Computed values

## single Zn adatom at a close-packed step of W(110)
transition-state theory on PBEsol with r2SCAN+rVV10's prefactor results
remark: the same calculation in r2SCAN+rVV10 missed its lab check on barriers
rate per path of hopping on the terrace (25 °C): 1.6e+07 s⁻¹
rate per path of hopping on the terrace (100 °C): 1.7e+08 s⁻¹
rate per path of hopping on the terrace (250 °C): 2.5e+09 s⁻¹
rate per path of hopping on the terrace (400 °C): 1.1e+10 s⁻¹